Simulation summary

With GGA-PBEsol, we obtain for V2In2C (P63/mmc) a calculated electronic band gap of 0.0 eV. With GGA-PBEsol, we obtain for TiWAl10 (P312) (remark: without LO-TO splitting) a highest Γ-point phonon frequency of 387 cm-1. Calculations on LaRuPtSi2 (P4/nmm) with GGA-PBEsol (remark: without LO-TO splitting) yield a highest Γ-point phonon frequency of 373 cm-1. Calculations on PbCdSnS3 (Imm2) with PET-OMat-S (machine-learned potential) yield a ΔH_f of -0.5 eV/atom. With MVS, we obtain for Mn2SiSe4 (I-42m) an electron effective mass of 0.86 m0. Calculations on Ba3Ga4Ge2 (C2/m) with r²SCAN yield a minimum distance from Ba to its nearest neighbors of 3.528 Å and a maximum first-shell bond length around barium of 3.636 Å. Calculations on rock-salt ZrC (Fm-3m) with MACE-MPA-0 (machine-learned potential) yield a bulk elastic modulus of 277 GPa. Measurements on it find a bulk modulus of 206 GPa (298 K). Calculations on LaIrH6 (R-3m) with GGA-PBEsol yield a bulk elastic modulus of 75 GPa. With r²SCAN, we obtain for Sc2FeGa4Ge2 (I4/mmm) a calculated electronic band gap of 0.0 eV. With vdW-DF2, we obtain for CoAsO4 (C2/m) a calculated electronic band gap of 1.0 eV. With GGA-PBEsol, we obtain for NbPtIn (P-62m) (lattice parameters set to ZrPtIn values) an average nearest-neighbor distance of 2.775 Å and an average of the 11 shortest interatomic distances from the Nb site of 3.026 Å. With r²SCAN, we obtain for Nb2Ti3Mo4 (P-3m1) an a of 4.548 Å, a lattice constant c of 8.215 Å, a ρ_calc of 8.050 g/cm3 and an average nearest-neighbor distance of 2.633 Å.